DFT results

Within revTPSS, the (010) surface of Pb2SnS3 (Pmmn) (18.6 Å film) (remark: doubtful: it includes the strain energy of another functional's geometry) is found to have a surface energy of 0.31 J/m2.
Within DFT-LDA, yttrium scandium telluride (YScTe4) (C2/c) (remark: doubtful: it includes the strain energy of another functional's geometry) is found to have an energy of mixing from ScTe2 and YTe2 in the Immm structure of 27.32 meV/atom.
Within MACE-MPA-0 (machine-learned potential), MoNi2 (I4/mmm) is found to have a formation energy of 0.00 eV/atom.
Within r²SCAN+rVV10, Bi2Te3 (bismuth telluride) (Pnma) is found to have a hole mass (harmonic mean over directions) of 0.315 m_e. When Bi2Te3 (R-3m) is measured, the hole mass is 0.2 m_e (300 K).
Within DFT (PBEsol), a (10-10)-oriented intermetallic V2W7 surface (P-3m1) (d_slab = 11.4 Å) is found to have a work function of 4.24 eV.
cesium gold arsenide (Cs5AuAs2) (R-3m) was studied in r2SCAN meta-GGA, where its bulk modulus equals 17 GPa.
Within r2SCAN meta-GGA, a neutral Fe monovacancy (next to 8 Fe) in intermetallic Fe11Co2Pt2Ni (Pmm2) (32-atom supercell) is found to have a mean outward shift of the defect site's first shell of neighbours of -0.071 Å and a largest shift of a host atom of 0.077 Å.
a (0 1 0)-oriented intermetallic Y2PdAuAl4 surface (Amm2) (d_slab = 10.9 Å) was studied in SCAN+rVV10 (remark: doubtful: it includes the strain energy of another functional's geometry), where its surface energy equals 1.73 J/m2.